Simulation summary

crystal, symmetry, system, theory, remark, result
the reaction NiCl2* + SiCl3* → NiCl* + SiCl4* on Si-terminated NiSi2(111), -, -, harmonic transition-state theory on rev-vdW-DF2, "this method missed its lab check on barriers; a lower minimum lies just before the saddle; only an estimate, as no saddle converged; further bonds break past the saddle", "log10 of the forward rate constant in s⁻¹ (200 °C, per site at unit coverages) 5.3; log10 of the forward rate constant in s⁻¹ (300 °C, per site at unit coverages) 6.4; log10 of the forward rate constant in s⁻¹ (400 °C, per site at unit coverages) 7.1"
gaseous Mo(NtBu)(NH2)2, -, name: diamido(tert-butylimido)molybdenum, B2GP-PLYP-D3(BJ)//ωB97X-D3(BJ), not checked against measurements; spin-contaminated, anion vertical detachment energy 0.92 eV
AlHI2* → AlI2* + H* on Cu(111), -, -, harmonic transition-state theory on optB88-vdW//rev-vdW-DF2, the same calculation in rev-vdW-DF2 missed its lab check on barriers, "log10 of the forward rate constant in s⁻¹ (200 °C) 10.1; log10 of the forward rate constant in s⁻¹ (300 °C) 10.6; log10 of the forward rate constant in s⁻¹ (400 °C) 10.9; log10 of the backward rate constant in s⁻¹ (300 °C, per site at unit coverages) 12.0; log10 of the reaction probability per collision from the gas (300 °C) 0.0"
amorphous InGaZnO4 with 6.9 OH per nm², -, "HfCl4 adsorbed on a full inhibitor layer of aniline (bound by aniline + OH* → C6H6N* + H2O; 4.3 per nm²), less one molecule per cell,, 1.16 nm² cell", r²SCAN+rVV10, not checked against measurements; includes a rearrangement of the surface; one patch of a glass that a learned potential made; the slab has a lower form, molecular adsorption energy (negative if bound) -1.27 eV
(0001) facet of a graphite crystal, -, "one impact of a neutral 56 eV Ar atom, at normal incidence, aiming point 0.1 Å from the center of the largest gap between surface atoms, line of incidence 1.32 and 1.36 Å from two surface C atoms, substrate at 0 K, depths relative to the highest substrate atom, positive into the substrate", r²SCAN molecular dynamics, "one trajectory, not a mean", distance from the projectile to its nearest atom (at 37.3 fs) 2.33 Å; distance from the projectile to its nearest atom (at 78.1 fs) 2.29 Å; distance from the projectile to its nearest atom (at 105.5 fs) 2.82 Å; distance from the projectile to its nearest atom (at 116.1 fs) 2.95 Å; distance from the projectile to its nearest atom (at 127 fs) 2.88 Å; distance from the projectile to its nearest atom (at 148.8 fs) 3.62 Å
diamond cubic Si, Fd-3m, "Sc(i) defect, charge +2, spin 1/2, about C3v symmetry, nucleus: Si with 4 Si at 2.34 to 2.48 Å and 1 Sc at 2.83 Å, 2.83 Å from the atom with the most spin, mean of 3 alike", DFT-HSE06, -, net spin on the atom (in its Voronoi cell) 0.068 electrons; net s spin on the atom (in its PAW sphere) 0.001 electrons; net p spin on the atom (in its PAW sphere) 0.022 electrons
Pt2Si, I4/mmm, "jump of one host Pt atom into a neighboring Pt vacancy, jump distance 2.79 Å, fractional displacement (-0.5, 0.5, 0)", RPBE + a wind-force scattering model, the same calculation in r2SCAN missed its lab check; the scattering model may not suit this case; its sign is often wrong in transition metals; the jump passes through an intermediate minimum, "electron-wind coefficient K, the wind's effective charge times the resistivity (negative if pushed along the electron flow) (current along the jump) -121 μΩ cm"
wurtzite ZnO, P6_3mc, "(N(O)–V(O)) defect complex, charge -1, Cs symmetry, atom: the defect's N, with 4 Zn as neighbours", DFT-r2SCAN, -, "single-atom (Einstein) wavenumber (stiffest axis, with all other atoms held) 597 cm-1; single-atom (Einstein) wavenumber (middle axis, with all other atoms held) 596 cm-1; single-atom (Einstein) wavenumber (softest axis, with all other atoms held) 563 cm-1"
monoclinic HfO2, -, "B(i) defect, under the most favourable growth conditions for the dopant, Δμ_B = -0.17 eV relative to the elemental phase", r²SCAN with HSE06 band edges, a lower state may be missing; not checked against measurements, formation energy with Fermi level at valence band top (charge +3) -7.70 eV; formation energy with Fermi level at valence band top (charge +2) -3.28 eV; formation energy with Fermi level at valence band top (charge +1) -0.28 eV; formation energy with Fermi level at valence band top (charge 0) 4.53 eV; formation energy with Fermi level at valence band top (charge -1) 9.15 eV; formation energy with Fermi level in mid gap 0.82 eV
a single Cu adatom on Mo(110) with Mg in a quarter of its top layer, -, -, RPBE, the same calculation in r2SCAN+rVV10 missed its lab check on metal adatoms; the added element's arrangement is assumed, adsorption energy from the free atom (negative if bound) -3.092 eV
β-Si3N4(0001) with 6.0 F and 6.0 NH per nm², -, "C atom (in CH3; bonded to 3 H, and to Si of the surface) of reacted AlMe3 (split into C2H6AlF (with F from the slab, with no bond to the surface) and CH3 (on Si)), areal coverage of 0.67 per square nanometer", r²SCAN on r²SCAN+rVV10 geometries, other products may be lower, "Bader charge of C (ground state) -0.77 e; Bader charge of C (with the core hole, counting its charge) -1.45 e; adsorbate's gain of Bader electrons with the core hole (which overstates the charge transfer) 0.23"
Mn-doped Σ7 (321)[-111] symmetric tilt grain boundary of fcc Ir, -, "substitutional solute on the Ir site, 3.62 atoms nm⁻²", r²SCAN + Landauer transport, this method missed its lab check on pure metals' clean boundaries; what a magnetic solute adds depends strongly on the functional; may not be converged, specific resistance added to the clean boundary's 0.158 fΩ m²; specific resistance 0.913 fΩ m²; mean electron reflection probability 64.7 %; Landauer conductance per area 0.7078 ×10¹⁵ S/m²
AlMe2Cl adsorbed on α-cristobalite SiO2(101) with 4.9 Si-H per nm², -, "not dissociated, surface concentration 0.61E14 cm-2", r²SCAN+rVV10, "not checked against measurements; counts from the monomer, though the vapour can be largely dimers", adsorption energy (negative if bound) -0.69 eV
sinoite (Si2N2O), -, "Ge(Si) defect, charge -1, spin 1/2, about C1 symmetry, nucleus: Si with 1 O at 1.61 Å and 3 N at 1.73 to 1.75 Å, 2.99 Å from the atom with the most spin", DD-PBE0 on HSE06 geometries, this charge is never the stable one, net spin on the atom (in its Voronoi cell) 0.004 electrons
Ru, P6_3/mmc, "free-standing 1.07 nm thick (0001) film, 5-atomic-layer slab, ordered N adsorption on the top side at a coverage of 7.9 × 10¹⁴ atoms/cm²", RPBE on rescaled r²SCAN geometries, -, density of states at the Fermi level (per atom of the conductor) 1.10 states/(eV atom)
O_i point defect near the interface of a-HfO2 on a-InGaZnO4, -, "0.5 Å into the amorphous HfO2 from interface 1, bonded to 1 O + 1 Zn at charge +2, bonded to 1 Hf + 1 In + 1 Zn at charge -2", DFT-r2SCAN, one site in one model; includes a wider rearrangement of the stack; the defect moves or rebonds away from this site; not converged with the cell's size; its depth differs with its charge; the same calculation in HSE06 missed its lab check, effective correlation energy U (charge -1) -0.90 eV
zinc blende AlAs, F-43m, "Ca(Al) defect, atoms exchanged with reservoirs of the pure elements", DFT-HSE06, not checked against measurements, formation energy with Fermi level in mid gap 0.76 eV; most stable charge with Fermi level in mid gap -1 e; formation energy with Fermi level at valence band top (charge +1) 1.16 eV; formation energy with Fermi level at valence band top (charge 0) 1.36 eV; formation energy with Fermi level at valence band top (charge -1) 1.80 eV
Ge(100)-(2×1)-H phase with all dimers doubly occupied as H–Ge–Ge–H, -, "band of the antisymmetric C-H stretch of CH3 bonded to N (the higher in wavenumber of 2 such; 3 modes per cell) at the reacting site after the step Ge-H* + Hf(NMe2)4 → Ge-Hf(NMe2)3* + HNMe2, 1.3 nm² per periodic cell", r²SCAN+rVV10, the product may have lower forms, harmonic wavenumber (intensity-weighted mean) 3082 cm-1; anharmonic wavenumber (Morse estimate) 2953 cm-1; harmonic wavenumber with D in place of H 2280 cm-1
the gas-phase dissociative ionization e⁻ + BFCl2 → BFCl⁺ + Cl + 2 e⁻, -, -, B2GP-PLYP-D3(BJ)//ωB97X-D3(BJ), not checked against measurements, thermochemical threshold energy at 0 K 12.92 eV
"Al(111) surface carrying 14.5 adsorbed oxygen atoms per nm², with no termination before adsorption", -, "removal of one surface atom as AlO(g), 0.83 nm² slab cell", RPBE//r²SCAN+rVV10, not checked against measurements; an upper bound, "removal energy (at the easiest site found, with any ligands taken from the surface) 6.87 eV"
the gas-phase dissociative electron attachment e⁻ + ReO3Cl → ReO2Cl + O⁻, -, -, PBE0-D3(BJ)//ωB97X-D3(BJ), not checked against measurements, thermochemical threshold energy at 0 K 4.57 eV
bixbyite In2O3, Ia-3, "N on O's site next to interstitial F, charge -1, spin 1/2, about C1 symmetry, nucleus: N with 3 In at 2.13 to 2.19 Å, part of the defect and with the most spin", DFT-HSE06, "a lower, rearranged state exists", net p spin on the atom (in its PAW sphere) 0.531 electrons
splitting of Sn(OH)3-OSn(OH)3 (SnO2 model cluster) at the Sn–O bond by H2O2 (its O–O bond remaining unbroken) under aqueous conditions, -, "microsolvated by 3 extra waters, 1 mol/L etchant, metal binds the entering ligand first", ωB97M-V/SMD//B3LYP-D4, "this method missed its lab check; includes the metal's uptake of water; the metal may hold too few waters; forms with a further bridge, which can be much lower, were left out", electronic energy of the product complex relative to the separated reactants -111.0 kJ/mol
tetragonal (P42/nmc) ZrO2 with Ge on 6.25% of the cation sites, -, "clamped to the polar phase's (001) plane at +2% biaxial strain, in its own lowest orientation, one quasi-random Zr30Ge2O64 cell", DFT-PBEsol, "not checked against measurements; the tetragonal cell is distorted, and is tetragonal only on average", mean optical permittivity 5.29